At the r2SCAN+SOC level, Ga5P4As (R-3m) shows a N(E) within ~0.2 eV of EF of 0.457 states/eV per atom.